First-principles data

Formula; Symmetry; Functional; Result
Sc2MnPdC; P4/mmm, tetragonal; DFT-r2SCAN; highest spin moment in any atom-centred sphere 2.87 μ_B
ZrSnSeS3; Pmn21, orthorhombic; r²SCAN+rVV10; bulk modulus K 34 GPa